Calculated properties

At the ωB97M(2)//PBE0-D3(BJ) level, gaseous Ni(Me-amd)2 (Me-amd: N,N'-dimethylacetamidinato) shows an energy of the triplet relative to the singlet of 81.8 kJ/mol.
At the PBE0-D3(BJ)//ωB97X-D3(BJ) level, gaseous Ni(CH2CHCH2)Cl shows a singlet–triplet gap (ET − ES) of 23.6 kJ/mol.
At the r2SCAN-D4//ωB97X-D3(BJ) level, gaseous Ir(CH3O)Cl2 (remark: a ground state's spin is unsure; strong spin-orbit coupling is left out) shows a singlet–triplet gap (ET − ES) of -3.1 kJ/mol.
According to ωB97M-V//PBE0-D3(BJ), gaseous PtI4 (remark: spin-contaminated; the program warned about an electronic state; a species has a lower, rearranged form) has an energy of the triplet relative to the singlet of 22.1 kJ/mol.